{"compound": "MnNi3O4", "space_group": "P2/m", "method": "DFT-r2SCAN", "largest spin moment on one atom [μB]": 3.989}
{"compound": "MgLu4Ni", "space_group": "F-43m", "method": "DFT-PBE", "largest spin moment on one atom [μB]": 0.000}